DFT results

r2SCAN+rVV10 predicts that Pnma Ca2Si(001) on Fm-3m MnS(100) has a work of separation of 1.06 J/m², a shortest distance across of 2.45 Å and an interface dipole of -0.72 eV.
r2SCAN+rVV10 gives a LaOS(201)/BaSb<sub>2</sub>O<sub>6</sub>(11-20) stack a work of separation of 1.64 J/m², a shortest distance across of 1.98 Å and an interface dipole of -0.94 eV.
r2SCAN+rVV10 gives a RuAl<sub>2</sub>(001)/InSe(0001) (P6<sub>3</sub>/mmc) stack a work of separation of 0.66 J/m², a shortest distance across of 2.56 Å and an interface dipole of -0.07 eV.
r2SCAN+rVV10 gives Tl(0001) on Ta-ended TaN(0001) (ε-TaN structure) a work of separation of 2.89 J/m², a work of adhesion (at most twice the metal's surface energy) of 0.94 J/m², a contact angle of 0 degrees and a spacing of 2.19 Å.
r2SCAN+rVV10 predicts that an AlN(11-20)/ScBO<sub>3</sub>(10-11) stack has a work of separation of 1.68 J/m², a shortest distance across of 1.80 Å and an interface dipole of 1.07 eV.
r2SCAN+rVV10 gives TiN(001) on LaPO4(001) (monazite structure) (remark: this method failed a lab check: a work of adhesion's change between two substrates) a work of separation of 0.90 J/m², a work of adhesion (at most twice the metal's surface energy) of 0.90 J/m² and a contact angle of 120 degrees.
r2SCAN+rVV10 predicts that Pca21 HfO2(110) on Fm-3m ZrO2(110) has a work of separation of 3.76 J/m², a shortest distance across of 2.12 Å and an interface dipole of 0.42 eV.
r2SCAN+rVV10 gives F-43m ZnS(110) on F-43m GaP(110) a work of separation of 1.66 J/m², a shortest distance across of 2.32 Å and an interface dipole of -0.06 eV.